Computed values

At the r2SCAN meta-GGA level, Na2TiV2Se6 (sodium titanium vanadium selenide) [P-1] shows a magnetic polarization J of 0.19 T.
According to r2SCAN+rVV10, K2AgPS4 [P-1] has an elastic modulus c24 of -2.1 GPa, an elastic modulus c25 of -2.5 GPa, an elastic modulus c26 of -6.4 GPa, an elastic modulus c34 of -0.1 GPa, an elastic modulus c35 of -4.8 GPa and an elastic modulus c36 of 3.6 GPa.
At the r2SCAN+rVV10 level, C17H12O3S [P21] shows an electron effective mass me* along the b direction of 1.4 m_e and an electron effective mass m* parallel to the reciprocal axis a* of 25 m_e.
At the r2SCAN meta-GGA level, PtZnGe (platinum zinc germanide) [F-43m] shows an elastic modulus c11 of 146 GPa, an elastic modulus c12 of 126 GPa and an elastic modulus c44 of 22.2 GPa.